{"compound": "CaRu2P2", "space_group": "I4/mmm", "method": "r²SCAN", "bare intraband plasma frequency ħω_p [eV]": 4.20, "lowest bare plasma energy over all polarisations [eV]": 3.85, "ħω of the lowest plasmon [eV]": 20.27, "solar absorptance α_s (opaque) [%]": 52, "luminous transmittance of a 10 nm thick film [%]": 29, "spectral width of the indefinite-permittivity range [eV]": 0.00}
{"compound": "ZnNiCr4S8", "space_group": "F-43m", "method": "r²SCAN", "average spin moment m_s per Ni site including the moments it induces [Bohr magnetons]": 1.67, "average spin moment m_s per Cr site including the moments it induces [Bohr magnetons]": 2.92}
{"compound": "CaRu2GeP", "space_group": "I4mm", "method": "r²SCAN", "volume-normalised absorption cross-section of a small spherical particle in water over 400–700 nm [μm²/μm³]": 15, "volume-normalised absorption cross-section of a small spherical particle in water over 700–1350 nm [μm²/μm³]": 8.0}
{"compound": "HfNi6Si4", "space_group": "P-6m2", "method": "r²SCAN", "bulk modulus B [GPa]": 207}
{"compound": "Hf3Fe2Zn3", "space_group": "P-62m", "method": "r²SCAN", "magnetization M [μ_B/atom]": 0.40}
{"compound": "Rb3Y2UTe6", "space_group": "C2/m", "method": "r2SCAN+rVV10", "electron effective mass m* [mₑ]": 0.48}
{"compound": "Li2Ba2TeO6", "space_group": "R-3m", "method": "r²SCAN", "EFG tensor eigenvalue V_zz for Li [×10²¹ V/m²]": 0.55, "Li quadrupolar asymmetry parameter η_Q": 0.00, "Li quadrupolar coupling magnitude [MHz]": 0.531, "frequency of the uppermost Li NQR line [MHz]": 0.265, "EFG tensor eigenvalue V_zz for Ba [×10²¹ V/m²]": 7.23, "Ba quadrupolar asymmetry parameter η_Q": 0.00}
{"compound": "Cu5In", "space_group": "P-62m", "method": "r²SCAN", "modulus of elasticity in shear [GPa]": 36.9, "Young's modulus [GPa]": 101, "Poisson's coefficient ν": 0.37, "D_calc [g/cc]": 9.19, "bulk modulus [GPa]": 135, "universal elastic anisotropy index": 0.64}
{"compound": "Ca3Ni2Sn7", "space_group": "Cmmm", "method": "r²SCAN", "wavelength of the dip in reflectivity [nm]": 550, "reflectivity at the bottom of the spectral dip [%]": 48}
{"compound": "Ca2Rh4CuSb3", "space_group": "P-4m2", "method": "r²SCAN", "per-atom electron population of the occupied Sb(5p) states": 3.6, "DOS-weighted average of E − E_F over occupied Sb 5p states [eV]": -3.98}
{"compound": "CsIn(HPO4)2", "space_group": "P2_1/c", "method": "r²SCAN", "average volume per atom [A^3/atom]": 13.0}
{"compound": "V3WAl2C2", "space_group": "P3m1", "method": "r²SCAN", "average volume per atom [A^3/atom]": 12.2}
{"compound": "W4Mn", "space_group": "I4/m", "method": "r²SCAN", "Bader partial charge averaged over W sites [e]": -0.06, "Bader partial charge averaged over Mn sites [e]": 0.26}
{"compound": "Zr2PtZn", "space_group": "P4/mmm", "method": "r²SCAN", "DOS(E_F) [per eV per atom]": 0.73}
{"compound": "CaFe2(HPO4)(PO4)2", "space_group": "P2_1/c", "method": "HSE06", "theoretical bandgap [eV]": 3.38}
{"compound": "CsBiIn2Cl6", "space_group": "R3", "method": "r2SCAN shifted to the HSE06 gap+SOC", "real part of the refractive index at 589 nm with the electric field perpendicular to c": 2.11, "refractive index n_c at 589 nm": 2.10}